Computed values

211 MAX phase AlCNb₂
functional: r2SCAN meta-GGA
volume: 14.5 Å³ per atom